DFT results

| Formula | Symmetry | Theory | Volume [Å³/atom] |
|---|---|---|---|
| monoclinic Au$_2$ZnSiS$_4$ | Pc, No. 7 | PET-MAD-S 1.6 (machine-learned potential) | 22.3 |
| Ba2Ir3Pt | C2/m | DFT (PBEsol) | 20.0 |